When Ni5Pt (P-6m2) (ε_biax = +1.5% in the (0001) plane) is calculated with MS-B86bl (remark: doubtful), the strain energy is -10.02 meV/atom.

When AlTe (Fm-3m) (uniaxial [001] strain of -0.75%) is calculated with PET-OMAD-S (machine-learned potential), the strain energy is 0.350 meV/atom and the axial stress under uniaxial loading (tensile positive) is -0.684 GPa.

When ThNBr (P4/nmm) (biaxially strained by -1.5% in the (001) plane, cell otherwise fixed) is calculated with PET-OMat-S (machine-learned potential) (remark: doubtful: it relaxed to a cell whose proportions differ from the given one's by over 8%), the strain energy is 6.083 meV/atom and the half-trace of the in-plane stress tensor (compression negative) is -2.740 GPa.

When ordered Mg0.25Cd0.25Zn0.5O (Cmmm) (strained +0.75% in shear between [010] and [001]) is calculated with DFT (r2SCAN), the strain energy is -0.007 meV/atom and the shear stress is -0.001 GPa.

When PtN2O2 (R-3m) (+4.5% biaxial strain in the (0001) plane, other dimensions held) is calculated with r2SCAN+D3(BJ), the strain energy is 39.94 meV/atom and the half-trace of the in-plane stress tensor (compression negative) is 10.30 GPa.

We ran hybrid DFT (HSE06) on CdO (Fm-3m) (+2.4% biaxial strain in the (001) plane, other dimensions held) and found that its strain energy is 13.68 meV/atom and its half-trace of the in-plane stress tensor (compression negative) is 6.519 GPa.

We ran rVV10 on Tl3Ca3SeS2Cl3 (Cm) (uniaxial [100] strain of +1%) and found that its strain energy is 0.360 meV/atom and its axial stress under uniaxial loading (tensile positive) is 0.400 GPa.

We ran SevenNet-l3i5 (machine-learned potential) on ordered Sc0.25Ga0.5Al0.25N (Pmm2) (uniaxial [100] strain of +1%) and found that its strain energy is 0.832 meV/atom and its axial stress under uniaxial loading (tensile positive) is 2.167 GPa.

We ran DFT (PBEsol) on cristobalite-type BAsO4 (ε_biax = -2.4% in the (110) plane) and found that its strain energy is 5.729 meV/atom and its half-trace of the in-plane stress tensor (compression negative) is -2.976 GPa.

We ran DFT (LDA) on AlRbPH (P63mc) (ε_biax = +3% in the (0001) plane) and found that its strain energy is 11.95 meV/atom and its half-trace of the in-plane stress tensor (compression negative) is 3.150 GPa.

When ZrSc2CaO6 (R3) (strained +2.4% in shear between [11-20] and [0001]) is calculated with MACE-MPA-0 (machine-learned potential), the strain energy is 1.508 meV/atom and the shear stress is 1.560 GPa.

We ran PET-MAD-S 1.6 (machine-learned potential) on AuAgRh2Hf8 (I4/mmm) (biaxially strained by -3% in the (110) plane, cell otherwise fixed) and found that its strain energy is 31.34 meV/atom and its half-trace of the in-plane stress tensor (compression negative) is -9.196 GPa.

We ran PET-OMAD-S (machine-learned potential) on ordered Mg0.75Zn0.25Se0.25Te0.75 (Cm) (ε_biax = -1.5% in the (100) plane) and found that its strain energy is 3.023 meV/atom and its half-trace of the in-plane stress tensor (compression negative) is -1.103 GPa.

We ran DFT (PBEsol) on MgHg6Te7 (R3m) (+1.6% uniaxial strain along [0001], other dimensions held) and found that its strain energy is 1.787 meV/atom and its axial stress under uniaxial loading (tensile positive) is 1.038 GPa.

When Bi2O2Te (I4/mmm) (ε_biax = -1.6% in the (001) plane) is calculated with hybrid DFT (HSE06), the strain energy is 6.286 meV/atom and the half-trace of the in-plane stress tensor (compression negative) is -3.141 GPa.

We ran optB86b-vdW on Al2ZnO4 spinel (Fd-3m) (-2.25% [111] uniaxial strain, lateral dimensions fixed) and found that its strain energy is 6.310 meV/atom and its axial stress under uniaxial loading (tensile positive) is -8.954 GPa.

We ran r2SCAN+D4 on face-centered cubic Au (uniaxial [111] strain of +1.5%) (remark: doubtful: the k-mesh, or the interpolation on it, may be too coarse) and found that its strain energy is -0.068 meV/atom and its axial stress under uniaxial loading (tensile positive) is 0.541 GPa.

When ZnBeS2 (P-4m2) (ε_biax = -1.5% in the (001) plane) is calculated with DFT (PBEsol), the strain energy is 3.308 meV/atom and the half-trace of the in-plane stress tensor (compression negative) is -1.964 GPa.

We ran WC on ordered LiCl0.75Br0.25 (Pm-3m) (ε_biax = -1.2% in the (001) plane) and found that its strain energy is 1.535 meV/atom and its half-trace of the in-plane stress tensor (compression negative) is -0.933 GPa.

When 4H-SnS2 (P63mc) (+3% biaxial strain in the (0001) plane) is calculated with DFT (LDA), the strain energy is 16.61 meV/atom and the half-trace of the in-plane stress tensor (compression negative) is 3.903 GPa.

We ran rVV10 on Ga2AlN3 (P3m1) (+1.5% uniaxial strain along [0001]) and found that its strain energy is 2.769 meV/atom and its axial stress under uniaxial loading (tensile positive) is 5.230 GPa.

We ran MACE-MPA-0 (machine-learned potential) on ordered Si0.5Ge0.5 (P-6m2) (ε_biax = +1% in the (0001) plane) and found that its strain energy is 2.411 meV/atom and its half-trace of the in-plane stress tensor (compression negative) is 1.732 GPa.

We ran r2SCAN+D3(BJ) on PoCl (C2/m) (biaxially strained by +2.25% in the (001) plane, cell otherwise fixed) and found that its strain energy is 5.841 meV/atom and its half-trace of the in-plane stress tensor (compression negative) is 1.224 GPa.

We ran PET-OMAD-S (machine-learned potential) on HfO2 (Pca21) (ε_biax = -2% in the (001) plane) and found that its strain energy is 13.54 meV/atom and its half-trace of the in-plane stress tensor (compression negative) is -10.24 GPa.

When wurtzite InP (P63mc) (+1.5% uniaxial strain along [1-100]) is calculated with DFT (PBEsol), the strain energy is 1.538 meV/atom and the axial stress under uniaxial loading (tensile positive) is 1.325 GPa.

When Al3In3Sb2As4 (P3m1) (biaxially strained by -3% in the (11-20) plane, cell otherwise fixed) is calculated with DFT (PBEsol), the strain energy is 22.56 meV/atom and the half-trace of the in-plane stress tensor (compression negative) is -4.647 GPa.

When zinc-blende InSb (F-43m) (+2% biaxial strain in the (001) plane) is calculated with WC, the strain energy is 4.011 meV/atom and the half-trace of the in-plane stress tensor (compression negative) is 1.089 GPa.

When NiBaO3 (P63mc) (uniaxial [11-20] strain of +1.5%) is calculated with PET-OMat-S (machine-learned potential), the strain energy is 1.260 meV/atom and the axial stress under uniaxial loading (tensile positive) is 1.929 GPa.

We ran rSCAN on BaSe2S (P-421m) (-3% [100] uniaxial strain, lateral dimensions fixed) and found that its strain energy is 4.531 meV/atom and its axial stress under uniaxial loading (tensile positive) is -1.750 GPa.

When ordered ScIn0.5Ga0.5O3 (P-3m1) (uniaxial [0001] strain of -1%) is calculated with SG4, the strain energy is 0.981 meV/atom and the axial stress under uniaxial loading (tensile positive) is -2.300 GPa.

We ran r2SCAN+D3(BJ) on 2H-WS2 (P63/mmc) (strained +3.6% in shear between [0001] and [11-20]) and found that its strain energy is 1.218 meV/atom and its shear stress is 0.573 GPa.

We ran DFT (PBEsol) on tetragonal HfSrO3 (I4/mcm) (ε_biax = +0.75% in the (110) plane) and found that its strain energy is 1.835 meV/atom and its half-trace of the in-plane stress tensor (compression negative) is 2.865 GPa.